## NiCdC6N6 (Fm-3m)
DFT (r2SCAN) results
volume per atom: 21.9 Å³ per atom

## Zr3Rh2Ga4 (P-6), at 16 GPa
DFT-PBEsol results
volume per atom: 15.4 Å³ per atom

## Si2Ge (No. 194)
PET-OMat-S (machine-learned potential) results
volume per atom: 16.5 Å³ per atom

## Pt3GeS4 (No. 25)
HISS results
remark: doubtful: it relaxed to a cell whose proportions differ from the given one's by over 8%
volume per atom: 18.5 Å³ per atom

## FeAg2Al3Ga3 (No. 189)
DFT (r2SCAN) results
volume per atom: 15.5 Å³ per atom

## Y2Ir2Co (No. 71), pressurized to 15 GPa
N12 results
volume per atom: 17.1 Å³ per atom

## CsTaH6 (No. 148)
DFT (r2SCAN) results
volume per atom: 27.9 Å³ per atom

## Heusler MnCu2Sb
DFT-PBEsol results
volume per atom: 14.8 Å³ per atom

## Mn4GaPb3 (No. 146)
SevenNet-l3i5 (machine-learned potential) results
volume per atom: 20.5 Å³ per atom

## Mo8Ir (I4/mmm)
PET-OMat-S (machine-learned potential) results
volume per atom: 15.7 Å³ per atom

## NaRhS2 (No. 166)
DFT (LDA) results
volume per atom: 16.8 Å³ per atom

## 3R-NbS2 (R3m)
HSE06+D3(BJ) results
volume per atom: 18.1 Å³ per atom

## CePtPO (No. 129)
SevenNet-0 (machine-learned potential) results
volume per atom: 16.8 Å³ per atom

## Co4Ni3Cu (P2/m), -2% uniaxial strain along [010]
DFT-PBEsol results
volume per atom: 10.4 Å³ per atom

## Hf3TiP4 (No. 13)
MACE-MPA-0 (machine-learned potential) results
volume per atom: 17.1 Å³ per atom

## Zr5Al2C3 (R-3m)
DFT (r2SCAN) results
volume per atom: 16.6 Å³ per atom